Calculated properties

When gaseous MoEtCl3 (name: trichloro(ethyl)molybdenum) is calculated with binary-encounter-Bethe (BEB) theory on G0W0 levels//ωB97X-D3(BJ) (remark: not checked against measurements), the total ionization cross section at an incident electron energy of 70 eV is 21.5 Å², the total ionization cross section at an incident electron energy of 100 eV is 20.7 Å², the total ionization cross section at an incident electron energy of 200 eV is 16.1 Å², the total ionization cross section at an incident electron energy of 500 eV is 9.31 Å² and the total ionization cross section at an incident electron energy of 1000 eV is 5.60 Å².
We ran binary-encounter-Bethe (BEB) theory on G0W0 levels//ωB97X-D3(BJ) on gaseous Si(GeH3)(NMe2)3 (name: tris(dimethylamino)(germyl)silane) (remark: not checked against measurements) and found that its total ionization cross section at an incident electron energy of 70 eV is 34.2 Å², its total ionization cross section at an incident electron energy of 100 eV is 32.8 Å², its total ionization cross section at an incident electron energy of 200 eV is 25.5 Å², its total ionization cross section at an incident electron energy of 500 eV is 14.7 Å² and its total ionization cross section at an incident electron energy of 1000 eV is 8.86 Å².
We ran binary-encounter-Bethe (BEB) theory on G0W0 levels//ωB97X-D3(BJ) on gaseous Rh(CO)3(NO) (name: tricarbonyl(nitrosyl)rhodium) (remark: not checked against measurements) and found that its total ionization cross section at an incident electron energy of 70 eV is 17.7 Å², its total ionization cross section at an incident electron energy of 100 eV is 18.0 Å², its total ionization cross section at an incident electron energy of 200 eV is 15.3 Å², its total ionization cross section at an incident electron energy of 500 eV is 9.53 Å² and its total ionization cross section at an incident electron energy of 1000 eV is 5.92 Å².
When gaseous CuH (name: copper monohydride) is calculated with binary-encounter-Bethe (BEB) theory on G0W0 levels//ωB97X-D3(BJ) (remark: not checked against measurements), the total ionization cross section at an incident electron energy of 70 eV is 4.26 Å², the total ionization cross section at an incident electron energy of 100 eV is 4.49 Å², the total ionization cross section at an incident electron energy of 200 eV is 4.30 Å², the total ionization cross section at an incident electron energy of 500 eV is 3.12 Å² and the total ionization cross section at an incident electron energy of 1000 eV is 2.10 Å².
When gaseous PMe2(NHtBu) (name: (tert-butylamino)dimethylphosphine) is calculated with binary-encounter-Bethe (BEB) theory on G0W0 levels//ωB97X-D3(BJ) (remark: not checked against measurements), the total ionization cross section at an incident electron energy of 70 eV is 24.9 Å², the total ionization cross section at an incident electron energy of 100 eV is 23.9 Å², the total ionization cross section at an incident electron energy of 200 eV is 18.6 Å², the total ionization cross section at an incident electron energy of 500 eV is 10.7 Å² and the total ionization cross section at an incident electron energy of 1000 eV is 6.47 Å².
We ran binary-encounter-Bethe (BEB) theory on G0W0 levels//ωB97X-D3(BJ) on gaseous TeEtCl (name: chloro(ethyl)tellurium) (remark: not checked against measurements) and found that its total ionization cross section at an incident electron energy of 70 eV is 15.1 Å², its total ionization cross section at an incident electron energy of 100 eV is 14.1 Å², its total ionization cross section at an incident electron energy of 200 eV is 10.6 Å², its total ionization cross section at an incident electron energy of 500 eV is 5.98 Å² and its total ionization cross section at an incident electron energy of 1000 eV is 3.56 Å².
When gaseous BMeBr (name: bromo(methyl)boron) is calculated with binary-encounter-Bethe (BEB) theory on G0W0 levels//ωB97X-D3(BJ) (remark: not checked against measurements), the total ionization cross section at an incident electron energy of 70 eV is 9.50 Å², the total ionization cross section at an incident electron energy of 100 eV is 8.96 Å², the total ionization cross section at an incident electron energy of 200 eV is 6.78 Å², the total ionization cross section at an incident electron energy of 500 eV is 3.84 Å² and the total ionization cross section at an incident electron energy of 1000 eV is 2.29 Å².
When gaseous MoFCl4 (name: tetrachlorofluoromolybdenum) is calculated with binary-encounter-Bethe (BEB) theory on G0W0 levels//ωB97X-D3(BJ) (remark: not checked against measurements), the total ionization cross section at an incident electron energy of 70 eV is 19.0 Å², the total ionization cross section at an incident electron energy of 100 eV is 18.5 Å², the total ionization cross section at an incident electron energy of 200 eV is 14.7 Å², the total ionization cross section at an incident electron energy of 500 eV is 8.64 Å² and the total ionization cross section at an incident electron energy of 1000 eV is 5.24 Å².
When gaseous ScH2(NH2) (name: amidodihydridoscandium) is calculated with binary-encounter-Bethe (BEB) theory on G0W0 levels//ωB97X-D3(BJ) (remark: not checked against measurements), the total ionization cross section at an incident electron energy of 70 eV is 8.08 Å², the total ionization cross section at an incident electron energy of 100 eV is 7.72 Å², the total ionization cross section at an incident electron energy of 200 eV is 6.03 Å², the total ionization cross section at an incident electron energy of 500 eV is 3.52 Å² and the total ionization cross section at an incident electron energy of 1000 eV is 2.13 Å².
When gaseous SbH2(NHtBu) (name: (tert-butylamido)dihydridoantimony) is calculated with binary-encounter-Bethe (BEB) theory on G0W0 levels//ωB97X-D3(BJ) (remark: not checked against measurements), the total ionization cross section at an incident electron energy of 70 eV is 20.0 Å², the total ionization cross section at an incident electron energy of 100 eV is 19.1 Å², the total ionization cross section at an incident electron energy of 200 eV is 14.7 Å², the total ionization cross section at an incident electron energy of 500 eV is 8.43 Å² and the total ionization cross section at an incident electron energy of 1000 eV is 5.06 Å².
We ran binary-encounter-Bethe (BEB) theory on G0W0 levels//ωB97X-D3(BJ) on gaseous GeF(hmds) (name: (bis(trimethylsilyl)amido)fluorogermanium) (remark: not checked against measurements) and found that its total ionization cross section at an incident electron energy of 70 eV is 32.3 Å², its total ionization cross section at an incident electron energy of 100 eV is 31.2 Å², its total ionization cross section at an incident electron energy of 200 eV is 24.4 Å², its total ionization cross section at an incident electron energy of 500 eV is 14.2 Å² and its total ionization cross section at an incident electron energy of 1000 eV is 8.55 Å².
When gaseous InH2(NHtBu) (name: (tert-butylamido)dihydridoindium) is calculated with binary-encounter-Bethe (BEB) theory on G0W0 levels//ωB97X-D3(BJ) (remark: not checked against measurements), the total ionization cross section at an incident electron energy of 70 eV is 19.7 Å², the total ionization cross section at an incident electron energy of 100 eV is 19.2 Å², the total ionization cross section at an incident electron energy of 200 eV is 15.3 Å², the total ionization cross section at an incident electron energy of 500 eV is 9.11 Å² and the total ionization cross section at an incident electron energy of 1000 eV is 5.57 Å².
We ran binary-encounter-Bethe (BEB) theory on G0W0 levels//ωB97X-D3(BJ) on gaseous SnMe(OMe)2 (name: dimethoxo(methyl)tin) (remark: not checked against measurements) and found that its total ionization cross section at an incident electron energy of 70 eV is 17.2 Å², its total ionization cross section at an incident electron energy of 100 eV is 16.8 Å², its total ionization cross section at an incident electron energy of 200 eV is 13.4 Å², its total ionization cross section at an incident electron energy of 500 eV is 7.87 Å² and its total ionization cross section at an incident electron energy of 1000 eV is 4.77 Å².
When gaseous Mg(OH)(dmap) (name: (1-dimethylamino-2-propoxo)(hydroxo)magnesium) is calculated with binary-encounter-Bethe (BEB) theory on Hartree-Fock orbitals with an ωB97M-V threshold (remark: not checked against measurements), the total ionization cross section at an incident electron energy of 70 eV is 20.1 Å², the total ionization cross section at an incident electron energy of 100 eV is 20.0 Å², the total ionization cross section at an incident electron energy of 200 eV is 16.2 Å², the total ionization cross section at an incident electron energy of 500 eV is 9.70 Å² and the total ionization cross section at an incident electron energy of 1000 eV is 5.92 Å².
When gaseous Ga(O2CH)2 (name: bis(formato)gallium) is calculated with binary-encounter-Bethe (BEB) theory on G0W0 levels//ωB97X-D3(BJ) (remark: not checked against measurements), the total ionization cross section at an incident electron energy of 70 eV is 12.7 Å², the total ionization cross section at an incident electron energy of 100 eV is 13.0 Å², the total ionization cross section at an incident electron energy of 200 eV is 11.3 Å², the total ionization cross section at an incident electron energy of 500 eV is 7.25 Å² and the total ionization cross section at an incident electron energy of 1000 eV is 4.60 Å².
When gaseous Mo(PF3)3 (name: tris(trifluorophosphine)molybdenum) is calculated with binary-encounter-Bethe (BEB) theory on G0W0 levels//ωB97X-D3(BJ) (remark: not checked against measurements), the total ionization cross section at an incident electron energy of 70 eV is 23.4 Å², the total ionization cross section at an incident electron energy of 100 eV is 24.3 Å², the total ionization cross section at an incident electron energy of 200 eV is 21.3 Å², the total ionization cross section at an incident electron energy of 500 eV is 13.6 Å² and the total ionization cross section at an incident electron energy of 1000 eV is 8.58 Å².
When gaseous Sb(NH2)3 (name: triamidoantimony) is calculated with binary-encounter-Bethe (BEB) theory on G0W0 levels//ωB97X-D3(BJ) (remark: not checked against measurements), the total ionization cross section at an incident electron energy of 70 eV is 13.4 Å², the total ionization cross section at an incident electron energy of 100 eV is 12.8 Å², the total ionization cross section at an incident electron energy of 200 eV is 10.0 Å², the total ionization cross section at an incident electron energy of 500 eV is 5.82 Å² and the total ionization cross section at an incident electron energy of 1000 eV is 3.51 Å².
We ran binary-encounter-Bethe (BEB) theory on G0W0 levels//ωB97X-D3(BJ) on gaseous CoMe(CO)4 (name: tetracarbonyl(methyl)cobalt) (remark: not checked against measurements) and found that its total ionization cross section at an incident electron energy of 70 eV is 18.2 Å², its total ionization cross section at an incident electron energy of 100 eV is 18.8 Å², its total ionization cross section at an incident electron energy of 200 eV is 16.4 Å², its total ionization cross section at an incident electron energy of 500 eV is 10.6 Å² and its total ionization cross section at an incident electron energy of 1000 eV is 6.65 Å².
When gaseous CuCp(OH) (name: (cyclopentadienyl)(hydroxo)copper) is calculated with binary-encounter-Bethe (BEB) theory on G0W0 levels//ωB97X-D3(BJ) (remark: not checked against measurements), the total ionization cross section at an incident electron energy of 70 eV is 16.3 Å², the total ionization cross section at an incident electron energy of 100 eV is 16.5 Å², the total ionization cross section at an incident electron energy of 200 eV is 14.2 Å², the total ionization cross section at an incident electron energy of 500 eV is 9.07 Å² and the total ionization cross section at an incident electron energy of 1000 eV is 5.73 Å².
We ran binary-encounter-Bethe (BEB) theory on G0W0 levels//ωB97X-D3(BJ) on gaseous TeMe(SMe) (name: (methanethiolato)(methyl)tellurium) (remark: not checked against measurements) and found that its total ionization cross section at an incident electron energy of 70 eV is 16.3 Å², its total ionization cross section at an incident electron energy of 100 eV is 15.1 Å², its total ionization cross section at an incident electron energy of 200 eV is 11.2 Å², its total ionization cross section at an incident electron energy of 500 eV is 6.28 Å² and its total ionization cross section at an incident electron energy of 1000 eV is 3.72 Å².
We ran binary-encounter-Bethe (BEB) theory on G0W0 levels//ωB97X-D3(BJ) on gaseous GeMe3(StBu) (name: (tert-butanethiolato)trimethylgermane) (remark: not checked against measurements) and found that its total ionization cross section at an incident electron energy of 70 eV is 29.6 Å², its total ionization cross section at an incident electron energy of 100 eV is 28.2 Å², its total ionization cross section at an incident electron energy of 200 eV is 21.7 Å², its total ionization cross section at an incident electron energy of 500 eV is 12.4 Å² and its total ionization cross section at an incident electron energy of 1000 eV is 7.42 Å².
When gaseous GaMe3(SMe2) (name: (dimethyl sulfide)trimethylgallium) is calculated with binary-encounter-Bethe (BEB) theory on G0W0 levels//ωB97X-D3(BJ) (remark: not checked against measurements), the total ionization cross section at an incident electron energy of 70 eV is 23.7 Å², the total ionization cross section at an incident electron energy of 100 eV is 22.8 Å², the total ionization cross section at an incident electron energy of 200 eV is 18.0 Å², the total ionization cross section at an incident electron energy of 500 eV is 10.6 Å² and the total ionization cross section at an incident electron energy of 1000 eV is 6.51 Å².
When gaseous Fe(C2Me2)(CO)3 (name: (2-butyne)tricarbonyliron) is calculated with binary-encounter-Bethe (BEB) theory on G0W0 levels//ωB97X-D3(BJ) (remark: not checked against measurements), the total ionization cross section at an incident electron energy of 70 eV is 22.7 Å², the total ionization cross section at an incident electron energy of 100 eV is 23.0 Å², the total ionization cross section at an incident electron energy of 200 eV is 19.5 Å², the total ionization cross section at an incident electron energy of 500 eV is 12.2 Å² and the total ionization cross section at an incident electron energy of 1000 eV is 7.57 Å².
We ran binary-encounter-Bethe (BEB) theory on G0W0 levels//ωB97X-D3(BJ) on gaseous SeCl3 (name: selenium trichloride) (remark: not checked against measurements) and found that its total ionization cross section at an incident electron energy of 70 eV is 14.6 Å², its total ionization cross section at an incident electron energy of 100 eV is 13.8 Å², its total ionization cross section at an incident electron energy of 200 eV is 10.5 Å², its total ionization cross section at an incident electron energy of 500 eV is 5.91 Å² and its total ionization cross section at an incident electron energy of 1000 eV is 3.52 Å².
We ran binary-encounter-Bethe (BEB) theory on G0W0 levels//ωB97X-D3(BJ) on gaseous Zr(OMe)4(NCMe) (name: (acetonitrile)tetramethoxozirconium) (remark: not checked against measurements) and found that its total ionization cross section at an incident electron energy of 70 eV is 32.1 Å², its total ionization cross section at an incident electron energy of 100 eV is 31.7 Å², its total ionization cross section at an incident electron energy of 200 eV is 25.8 Å², its total ionization cross section at an incident electron energy of 500 eV is 15.5 Å² and its total ionization cross section at an incident electron energy of 1000 eV is 9.45 Å².
When gaseous GaCl2(NH3) (name: amminedichlorogallium) is calculated with binary-encounter-Bethe (BEB) theory on G0W0 levels//ωB97X-D3(BJ) (remark: not checked against measurements), the total ionization cross section at an incident electron energy of 70 eV is 13.5 Å², the total ionization cross section at an incident electron energy of 100 eV is 13.0 Å², the total ionization cross section at an incident electron energy of 200 eV is 10.3 Å², the total ionization cross section at an incident electron energy of 500 eV is 6.22 Å² and the total ionization cross section at an incident electron energy of 1000 eV is 3.86 Å².
When gaseous B(NHMe)3 (name: tris(methylamino)borane) is calculated with binary-encounter-Bethe (BEB) theory on G0W0 levels//ωB97X-D3(BJ) (remark: not checked against measurements), the total ionization cross section at an incident electron energy of 70 eV is 19.2 Å², the total ionization cross section at an incident electron energy of 100 eV is 18.7 Å², the total ionization cross section at an incident electron energy of 200 eV is 14.9 Å², the total ionization cross section at an incident electron energy of 500 eV is 8.72 Å² and the total ionization cross section at an incident electron energy of 1000 eV is 5.28 Å².
When gaseous GaMe2(dmp) (name: (3-dimethylaminopropyl)dimethylgallium) is calculated with binary-encounter-Bethe (BEB) theory on G0W0 levels//ωB97X-D3(BJ) (remark: not checked against measurements), the total ionization cross section at an incident electron energy of 70 eV is 26.9 Å², the total ionization cross section at an incident electron energy of 100 eV is 26.1 Å², the total ionization cross section at an incident electron energy of 200 eV is 20.8 Å², the total ionization cross section at an incident electron energy of 500 eV is 12.4 Å² and the total ionization cross section at an incident electron energy of 1000 eV is 7.64 Å².
We ran binary-encounter-Bethe (BEB) theory on G0W0 levels//ωB97X-D3(BJ) on gaseous IrOBr (name: bromooxoiridium) (remark: not checked against measurements) and found that its total ionization cross section at an incident electron energy of 70 eV is 11.4 Å², its total ionization cross section at an incident electron energy of 100 eV is 11.1 Å², its total ionization cross section at an incident electron energy of 200 eV is 8.90 Å², its total ionization cross section at an incident electron energy of 500 eV is 5.29 Å² and its total ionization cross section at an incident electron energy of 1000 eV is 3.23 Å².
We ran binary-encounter-Bethe (BEB) theory on G0W0 levels//ωB97X-D3(BJ) on gaseous Zn(NHtBu)2 (name: bis(tert-butylamido)zinc) (remark: not checked against measurements) and found that its total ionization cross section at an incident electron energy of 70 eV is 31.2 Å², its total ionization cross section at an incident electron energy of 100 eV is 30.7 Å², its total ionization cross section at an incident electron energy of 200 eV is 25.0 Å², its total ionization cross section at an incident electron energy of 500 eV is 15.1 Å² and its total ionization cross section at an incident electron energy of 1000 eV is 9.33 Å².
We ran binary-encounter-Bethe (BEB) theory on G0W0 levels//ωB97X-D3(BJ) on gaseous Mg(NH2)(OtBu) (name: amido(tert-butoxo)magnesium) (remark: not checked against measurements) and found that its total ionization cross section at an incident electron energy of 70 eV is 19.6 Å², its total ionization cross section at an incident electron energy of 100 eV is 19.0 Å², its total ionization cross section at an incident electron energy of 200 eV is 15.0 Å², its total ionization cross section at an incident electron energy of 500 eV is 8.76 Å² and its total ionization cross section at an incident electron energy of 1000 eV is 5.30 Å².
When gaseous SbH2(OSiMe3) (name: dihydrido(trimethylsiloxo)antimony) is calculated with binary-encounter-Bethe (BEB) theory on Hartree-Fock orbitals with an ωB97M-V threshold (remark: not checked against measurements), the total ionization cross section at an incident electron energy of 70 eV is 17.9 Å², the total ionization cross section at an incident electron energy of 100 eV is 17.2 Å², the total ionization cross section at an incident electron energy of 200 eV is 13.4 Å², the total ionization cross section at an incident electron energy of 500 eV is 7.74 Å² and the total ionization cross section at an incident electron energy of 1000 eV is 4.66 Å².